When a C atom (in C2H6Ga; bonded to 3 H and Ga; one of 2 alike) of reacted GaMe3 (split into C2H6Ga (on O) and C2H6 (with CH3 from the slab, with no bond to the surface)) on OCH3-functionalized α-cristobalite SiO2(101) (4.9 groups/nm²) (coverage = 0.61/nm2) is calculated with HSE06 ΔSCF on r2SCAN+rVV10 geometries (remark: its lab check passed, but had no case like this; other products may be lower), the C 1s BE (vs. E_vac of the adsorbate-free surface, one-point calibration to experiment) is 288.27 eV.
When a C atom (bonded to 2 F and C; one of 2 alike) of intact adsorbed hexafluorobutadiene on fluorinated m-HfO2(-111) slab with 18.3 F atoms per nm² of surface (coverage = 0.76/nm2) is calculated with PBEsol ΔSCF on r2SCAN+rVV10 geometries (remark: its lab check passed, but had no case like this; the surface is metastable, as it has a lower form), the C 1s BE (vs. E_vac of the adsorbate-free surface, one-point calibration to experiment) is 295.46 eV.
When a C atom (bonded to 2 H, O and C; one of 4 alike) of intact adsorbed Si(OEt)4 on bare Cu(111) (coverage 0.67 per nm²) is calculated with PBEsol ΔSCF on r2SCAN+rVV10 geometries (remark: its lab check passed, but had no case like this), the C 1s core-level binding energy (CLBE, Fermi-level reference, aligned to one measured peak) is 286.55 eV.
We ran HSE06 ΔSCF on r2SCAN+rVV10 geometries on a C atom (in C12H33N4Zr; bonded to 3 H and C; C-C 1.53 Å; one of 3 alike) of reacted Zr(NEtMe)4 (turned into C12H33N4Zr (with H from the slab, on O)) on OH- and NH-covered beta-phase Si3N4(0001) (6.0 and 6.0 per nm², respectively) (coverage = 0.67/nm2) (remark: its lab check passed, but had no case like this; the surface is metastable, as it has a lower form; other products may be lower) and found that its C 1s BE (vs. E_vac of the adsorbate-free surface, one-point calibration to experiment) is 290.02 eV.
When a C atom (bonded to O and 2 C, and to N of the surface) of intact adsorbed hexafluoroacetylacetone (enol) on a-Si2N2O with 1.7 NH2/nm², 3.4 OH/nm² and 3.4 NH/nm² (coverage = 0.85/nm2) is calculated with r2SCAN ΔSCF on r2SCAN+rVV10 geometries (remark: its lab check passed, but had no case like this; one small patch, and a learned potential made the glass; the surface is metastable, as it has a lower form; at best metastable, as a reacted form is lower), the C 1s BE (vs. E_vac of the adsorbate-free surface, one-point calibration to experiment) is 293.56 eV.
We ran PBEsol ΔSCF on r2SCAN+rVV10 geometries on a C atom (bonded to H, 2 C and Ru; C-C 1.44 to 1.47 Å, C-Ru 2.24 Å) of intact adsorbed (benzene)(1,3-cyclohexadiene)ruthenium on W(110) (clean surface) (coverage = 0.88/nm2) (remark: its lab check passed, but had no case like this; partly dissociated, with a bond stretched by over 18%) and found that its C 1s core-level binding energy (CLBE, Fermi-level reference, aligned to one measured peak) is 284.47 eV.
We ran r2SCAN ΔSCF on r2SCAN+rVV10 geometries on a C atom (in C2H5O; bonded to 3 H and C) of reacted EtOH (split into C2H5O (on Zr) and H (on O)) on clean m-ZrO2(001) (coverage = 0.93/nm2) (remark: its lab check passed, but had no case like this; the surface is metastable, as it has a lower form; other products may be lower) and found that its C 1s BE (vs. E_vac of the adsorbate-free surface, one-point calibration to experiment) is 290.05 eV.
When a C atom (in C2H5S; bonded to 3 H and C) of reacted EtSH (split into C2H5S (on Si) and H (on C)) on bare 4H-SiC(11-20) (coverage 0.93 per nm²) is calculated with HSE06 ΔSCF on r2SCAN+rVV10 geometries (remark: its lab check passed, but had no case like this; other products may be lower), the C 1s BE (vs. E_vac of the adsorbate-free surface, one-point calibration to experiment) is 289.83 eV and the C 1s CLS relative to the substrate component is 1.94 eV.
We ran RPBE ΔSCF on r2SCAN+rVV10 geometries on a C atom (bonded to 3 H and C; one of 2 alike) of intact adsorbed Ru(EtCp)2 on clean cubic TaN(100) in a distorted geometry (coverage = 0.65/nm2) (remark: its lab check passed, but had no case like this; the thin slab distorts; the surface is metastable, as it has a lower form; a lower magnetic state wasn't used; partly dissociated, with a bond stretched by over 18%; the slab is probably too thin, so it may be 0.4 eV off; a bond of the surface opens; the hole is probably overscreened in this small cell; a charge-transfer final state, so the main line may lie higher) and found that its C 1s core-level binding energy (CLBE, Fermi-level reference, aligned to one measured peak) is 285.88 eV.
When a C atom (in a molecule with no bond to the surface; bonded to 3 H and C; one of 3 alike) of intact adsorbed tBuCOOH on hydroxylated α-Al2O3(0001) termination with 15.3 μ-OH/nm² (coverage = 0.73/nm2) is calculated with PBEsol ΔSCF on r2SCAN+rVV10 geometries, the C 1s BE (vs. E_vac of the adsorbate-free surface, one-point calibration to experiment) is 289.73 eV.
When a C atom (in CO; bonded to O, and to Ir of the surface) of reacted Cr(CO)6 (split into C4CrO4 (on Ir), CO2 (with O from the slab, with no bond to the surface) and CO (on Ir)) on p(2×2)-O/Ir(111) (0.25 ML, fcc hollow) (coverage = 0.98/nm2) is calculated with RPBE ΔSCF on r2SCAN+rVV10 geometries (remark: its lab check passed, but had no case like this; other products may be lower), the C 1s core-level binding energy (CLBE, Fermi-level reference, aligned to one measured peak) is 285.94 eV.
When a C atom (in C5H5; bonded to H and 2 C; C-C 1.36 to 1.47 Å; one of 2 alike) of the adsorbed product of the step MgCp2 → Mg(C5H5)* + C5H5* on bare Si(100), with buckled dimers (p(2×2)) (coverage 0.85 per nm²) is calculated with HSE06 ΔSCF on r2SCAN+rVV10 geometries (remark: its lab check passed, but had no case like this; the product may have lower forms; less sure, as electrons probably drifted into a level that the hole pulls down), the C 1s BE (vs. E_vac of the adsorbate-free surface, one-point calibration to experiment) is 289.72 eV.
When a C atom (in C13H17HfO; bonded to 3 H and C; 3.1 Å above the adsorbate-free surface's top heavy atom) of reacted Hf(MeCp)2Me(OMe) (split into C13H17HfO (on O) and CH3 (on Ru)) on Ru(0001) with one hcp-bound O atom per four top-layer Ru atoms (2×2 periodicity) (coverage = 0.57/nm2) is calculated with PBEsol ΔSCF on r2SCAN+rVV10 geometries (remark: its lab check passed, but had no case like this; other products may be lower), the C 1s core-level binding energy (CLBE, Fermi-level reference, aligned to one measured peak) is 284.90 eV.
We ran PBEsol ΔSCF on r2SCAN+rVV10 geometries on a C atom (bonded to 3 H and Al) of intact adsorbed AlMeCl2 on Mo(110) (clean surface) (coverage = 0.89/nm2) (remark: its lab check passed, but had no case like this; at best metastable, as a reacted form is lower; a charge-transfer final state, so the main line may lie higher) and found that its C 1s core-level binding energy (CLBE, Fermi-level reference, aligned to one measured peak) is 283.42 eV.
We ran PBEsol ΔSCF on r2SCAN+rVV10 geometries on a C atom (bonded to H, O and 2 C) of intact adsorbed AlMe2(OiPr) on pristine MgO (100) facet (coverage = 0.71/nm2) (remark: its lab check passed, but had no case like this) and found that its C 1s BE (vs. E_vac of the adsorbate-free surface, one-point calibration to experiment) is 290.99 eV.
We ran r2SCAN ΔSCF on r2SCAN+rVV10 geometries on a C atom (in C4H10Al; bonded to 3 H and C; 1.5 Å above the adsorbate-free surface's top heavy atom) of reacted AlEt3 (split into C4H10Al (on O) and C2H5 (on Zn)) on hydroxylated wurtzite ZnO(0001), with 5.6 bridging OH per nm² (coverage 0.92 per nm²) (remark: its lab check passed, but had no case like this; the slab has an unscreened polarization field; the slab's own field lowers the top's lines by roughly 0.2 eV against the substrate's; other products may be lower) and found that its C 1s BE (vs. E_vac of the adsorbate-free surface, one-point calibration to experiment) is 288.13 eV.
When a C atom (in C4H10AlO; bonded to 3 H and Al) of the adsorbed product of the step O-H* + AlMe2(OiPr) → O-AlMe(OiPr)* + CH4 on β-phase Ga2O3 (010) facet with a hydroxyl layer of 5.8 terminally bound and 5.8 bridge-bonded OH per nm² (coverage = 0.73/nm2) is calculated with r2SCAN ΔSCF on r2SCAN+rVV10 geometries (remark: its lab check passed, but had no case like this; the product may have lower forms), the C 1s BE (vs. E_vac of the adsorbate-free surface, one-point calibration to experiment) is 288.32 eV.
When a C atom (in C8H19N2Ta; bonded to 2 H, N and C; C-N 1.47 Å, C-C 1.52 Å) of the adsorbed product of the step O-H* + O-Ta(NtBu)(NEt2)2* → (O)2Ta(NtBu)(NEt2)* + HNEt2 (earlier: Ta(NtBu)(NEt2)3 binds at O-H and loses NEt2 as HNEt2) on amorphous Ta2O5 with 4.7 OH groups/nm² (coverage = 0.79/nm2) is calculated with PBEsol ΔSCF on r2SCAN+rVV10 geometries (remark: its lab check passed, but had no case like this; one small patch, and a learned potential made the glass; the surface is metastable, as it has a lower form; the product may have lower forms), the C 1s BE (vs. E_vac of the adsorbate-free surface, one-point calibration to experiment) is 290.02 eV.
When a C atom (bonded to 3 H and Pt; one of 3 alike) of intact adsorbed Pt(MeCp)Me3 on amorphous InGaZnO4 with 6.9 OH per nm² (coverage 0.86 per nm²) is calculated with HSE06 ΔSCF on r2SCAN+rVV10 geometries (remark: its lab check passed, but had no case like this; one small patch, and a learned potential made the glass; the surface is metastable, as it has a lower form; partly dissociated, with a bond stretched by over 18%; a bond of the surface opens), the C 1s BE (vs. E_vac of the adsorbate-free surface, one-point calibration to experiment) is 288.93 eV.
When a C atom (bonded to 3 H and B, and to Ti of the surface; one of 2 alike) of intact adsorbed BMe3 on pristine TiN (100) facet (coverage = 0.86/nm2) is calculated with PBEsol ΔSCF on r2SCAN+rVV10 geometries (remark: its lab check passed, but had no case like this; the hole is probably overscreened in this small cell), the C 1s core-level binding energy (CLBE, Fermi-level reference, aligned to one measured peak) is 284.57 eV.